Calculations on tetragonal Cu2Ag3F7 [I4/mmm] with r²SCAN yield a logarithmic derivative of the magnetic moment with respect to volume of 0.16 and a hydrostatic bulk modulus of 83.9 GPa.
With r²SCAN, we obtain for monoclinic AlMg2Si [P2_1/m] a mean Mg Bader volume of 6.9 Å³, a mean Al Bader volume of 23.2 Å³ and a mean Si Bader volume of 39.0 Å³.
Calculations on monoclinic GaMn3Li2O8 [C2/m] with r²SCAN+U yield an antiferromagnetic transition temperature of 84 K, a molecular-field ordering temperature of 153 K, a Weiss constant θ of 140 K, a magnon bandwidth W of 37 meV, a maximum magnon propagation speed of 1.9 km s⁻¹ and a min. magnon speed of 0.79 km s⁻¹.
Calculations on hexagonal In3RhLa3Si2 [P-62m] with r²SCAN yield a DOS at EF of 0.28 per eV per atom.
Calculations on orthorhombic LiRb2CsO2 [Pnnm] with r²SCAN+rVV10 yield a me* (DOS) of 0.39 m₀, a conduction band effective density of states Nc at 300 K of 6.2e+18 cm⁻³, an energy difference between the first and second conduction bands of 1.01 eV, an effective hole mass of 5.1 m₀, a hole density-of-states effective mass of 10 m₀ and an effective density of states in the valence band at 300 K of 8.1e+20 cm⁻³.
Calculations on tetragonal SnSr5Si2 [I4/mcm] with r²SCAN yield a plasma energy ħω_p of 0.67 eV, an RMS Fermi velocity of 2.03 ×10⁵ m/s, a figure of merit ρ0λ of 240 ×10⁻¹⁶ Ω m², a plasma frequency along the direction where it is lowest of 0.34 eV, a Drude plasma energy (maximum over directions) of 0.79 eV and a figure of merit ρλ along the optimal transport axis of 173 ×10⁻¹⁶ Ω m².
Calculations on tetragonal In6PdCa [P4/mmm] with r²SCAN yield a ΔEf of -0.4 eV/atom.
With r²SCAN, we obtain for triclinic MoCaON2 [P1] an elastic constant C44 of 64.3 GPa, an elastic constant C55 of 61.1 GPa, an elastic constant C66 of 83.8 GPa, an elastic constant C14 of -6.2 GPa, an elastic constant C15 of -15.3 GPa and an elastic constant C16 of -3.0 GPa.
Calculations on tetragonal Co2Fe5 [I4/mmm] with r²SCAN yield a bare conduction-electron plasma energy Ep of 6.24 eV, a smallest principal Drude plasma energy ħω_p of 6.14 eV, an energy of the lowest-lying plasmon of 7.04 eV, a plasmonic quality factor −ε1/ε2 at 633 nm of 0.22, a solar absorptance of an opaque sample of 37 % and a daylight transmittance of a 10 nm film of 25 %.
Calculations on monoclinic TiK3OF5 [Cm] with r²SCAN yield a magnitude of the O quadrupole coupling constant of 1.66 MHz and a highest ν_NQR(O) of 0.490 MHz.
Calculations on Rb3PbIn3O8 [R-3m] with r²SCAN yield a formation energy relative to the convex hull of 2 meV per atom, an E_coh of 3.96 eV/atom, a density of 6.23 g cm⁻³ and a ΔEf with SOC of -1.615 eV/atom.
With r²SCAN, we obtain for GeP3 [R-3m] a partial DOS of Ge 4s states at EF per eV and Ge atom of 0.11, a partial DOS of Ge 4p states at EF per eV and Ge atom of 0.18 and a partial DOS of P 3p states at EF per eV and P atom of 0.13.